{"compound": "sapphire (alumina)", "system": "vacancy on the oxygen sublattice complexed with the hydrogen interstitial (V_{O}–H_{i}), most favourable atomic arrangement for each defect charge", "method": "r2SCAN meta-GGA", "remark": "not checked against measurements", "transition level above valence band (-1/-3) [eV]": 7.02, "pressure coefficient of the transition level's height above the valence band (-1/-3) [meV/GPa]": 35, "pressure coefficient of the transition level's depth below the conduction band (-1/-3) [meV/GPa]": 14}
{"compound": "amorphous SiO2 with 4.1 OH/nm²", "system": "reaction O-H* + HfCl4 → O-HfCl3* + HCl at a full inhibitor layer of trimethoxy(propyl)silane (bound by Si(nPr)(OMe)3 + H* → SiC5H13O2* + CH4O; 2.8 per nm²), simulation cell cross-section 1.45 nm²", "method": "ωB97M-V//r2SCAN+rVV10", "remark": "not checked against measurements; one patch of a glass that a learned potential made; the slab has a lower form", "reaction energy (from the separated reactants to the adsorbed products) [eV]": -0.38}
{"compound": "hydroxylated rutile SnO2(110), with 4.7 terminal OH and 4.7 bridging OH per nm², after adsorbing 1.6 HCl per nm²", "system": "removal of one surface atom as H2O(g), 1.29 nm^2 surface supercell", "method": "rev-vdW-DF2//r2SCAN+rVV10", "remark": "not checked against measurements; an upper bound; sensitive to the slab's thickness", "removal energy (at the easiest site found, with any ligands taken from the surface) [eV]": 0.89}
{"compound": "a-SiN:H with 20 at.% H (Si44N62H26 model)", "system": "one NO molecule, bottleneck site of one supercell, within a ring formed by 9 Si and 9 N atoms, centred 1.69 Å from the closest atom of the undistorted network, shortest contact O···H = 1.93 Å", "method": "PBE0-D3(BJ) on r2SCAN+rVV10 geometries", "remark": "not checked against measurements; the glass is a bond-switching model; the search can miss sites where the gas takes an electron or reacts; for the intact gas, which may also react with the glass", "barrier to permeation (highest point of the easiest path through the glass, relative to the free gas) [eV]": 0.68}
{"compound": "bare amorphous InGaZnO4", "system": "surface Ga atom (bonded to 4 O, and to N of the adsorbate; 1.7 Å below the adsorbate-free surface's top heavy atom) beside intact adsorbed ZrCp(NMe2)3, coverage 0.86 per nm²", "method": "r2SCAN on r2SCAN+rVV10 geometries", "remark": "one small patch, and a learned potential made the glass; at best metastable, as a reacted form is lower", "Bader charge of Ga (ground state) [e]": 1.84, "Bader charge of Ga (with the core hole, counting its charge) [e]": 2.19}
{"compound": "polar orthorhombic Hf0.5Zr0.5O2 (space group 29) with a cation-site Si fraction of 6.25%", "system": "(111) film, ε_xx = ε_yy = -1%, single SQS cell (Hf15Zr15Si2O64)", "method": "r2SCAN+rVV10", "effective coordination number of Si": 5.3, "mean bond length of Si [Å]": 1.794, "effective coordination number of Hf": 6.3, "mean bond length of Hf [Å]": 2.107, "effective coordination number of Zr": 6.5, "mean bond length of Zr [Å]": 2.129}
{"compound": "amorphous multicomponent oxide with In, Ga and Zn cations in a mole ratio of 1:1:4", "system": "O atom (neighbours Ga at 1.85 Å (which has 4 O), Zn at 1.93 Å (3 O), Zn at 2.23 Å (4 O), In at 2.37 Å (5 O); 3.3 Å from the defect) at an O vacancy (charge +1; the missing O was bonded to 4 Zn; nearest metals Zn at 1.9 Å, Zn at 1.9 Å, Zn at 2.7 Å, Zn at 2.7 Å and Zn at 3.4 Å)", "method": "HSE06 on r2SCAN geometries", "remark": "a learned potential made the glass; it may ionize in a larger cell; this form is never the stable one in HSE06", "net s spin on the atom (in its PAW sphere) [electrons]": 0.004, "net p spin on the atom (in its PAW sphere) [electrons]": 0.038}
{"compound": "bare Ru(0001)", "system": "reaction MoCl5 → MoCl4* + Cl* at a full inhibitor layer of bis(dimethylamino)dimethylsilane (bound by SiMe2(NMe2)2 → SiC6H17N2* + ½ H2; 1.9 per nm²), less one molecule per cell,, 1.57 nm² cell, gas at 10 Pa", "method": "transition-state theory on rev-vdW-DF2//r2SCAN+rVV10", "remark": "not checked against measurements; the product can fall back, so it assumes a further step that takes 1 s; with estimated vibrations", "log10 of the net rate per site in s⁻¹, ignoring competing reactions (250 °C)": 2.1, "log10 of the net rate per site in s⁻¹, ignoring competing reactions (400 °C)": 1.8, "log10 of the net rate per site in s⁻¹, ignoring competing reactions (550 °C)": 1.6}